Oxygen hopping between interstitial positions in Ru$_2$Al$_3$ [No. 139] (at the energy maximum along the (001) in-plane migration path, 4 Al and 2 Ru around O) was studied in r2SCAN meta-GGA, where its shortest O-Al distance equals 1.82 Å, its shortest O-Ru distance equals 2.19 Å, its distance of O from the nearest ideal Al site equals 1.56 Å and its length of O's hop equals 2.08 Å.
Within r2SCAN meta-GGA, O$_{\mathrm{i}}$ in Mo$_3$Al [No. 223] (other low-energy O position, 1 Al + 2 Mo coordination, distance to nearest ideal Al site 1.41 Å) is found to have a shortest O-Al distance of 1.74 Å and a shortest O-Mo distance of 1.98 Å.